First-principles data

Formula	Space group	Case	Theory	Elastic Debye temperature [K]
Ga2SbP	Pmc21	on the lattice of Ga2AsP	HSE06	338.3